[HSE] O dangling bond (backed by one Si) with added OH near the interface of SiO2 on Si0.75Ge0.25(001) strained to Si, 5.4 Å into the amorphous SiO2 from interface 1 (remark: one site in one model; has a partly filled orbital; the site was built around H, so may be tight; a lower structure may be missing; not checked against measurements): Eb (positive if bound) relative to an isolated OH radical at fixed charge 0 = 2.16 eV
[HISS] O vacancy with added OH near the interface of SiO2 on Si(001) (model 2), 0.8 Å into the Si from interface 1 (remark: one site in one model; a lower structure may be missing; not checked against measurements): Eb (positive if bound) relative to an isolated OH radical at fixed charge 0 = 2.87 eV, OH binding energy (positive = bound), free-radical reference, Fermi level at the top of the Si valence band = 4.46 eV, binding energy of OH relative to the free radical (positive = bound), Fermi energy at the Si gap centre = 3.75 eV, binding energy (positive if bound) relative to a free OH radical, Fermi level at the CBM of Si = 3.05 eV
[r²SCAN] As dangling bond backed by one each of As, Ga and In, with an OH group added, near the interface of Al2O3 on As-terminated In0.5Ga0.5As(001), 1.3 Å into the In0.5Ga0.5As from interface 2, the lower As-terminated (001) face of In0.5Ga0.5As against Al2O3 (remark: one site in one model; the site was built around H, so may be tight; a lower structure may be missing; the passivant doesn't stay bonded at the defect; the defect moves or rebonds away from this site; its depth differs with its charge; not checked against measurements): Eb (positive if bound) relative to an isolated OH radical at fixed charge -1 = 2.90 eV, binding energy of OH (positive for bound) referenced to the free OH radical, EF at the valence-band maximum of In0.5Ga0.5As = 3.34 eV, OH binding energy vs. the free radical, positive when bound, EF at In0.5Ga0.5As mid-gap = 3.43 eV, binding energy of OH (positive for bound) referenced to the free OH radical, EF at the conduction-band minimum of In0.5Ga0.5As = 3.53 eV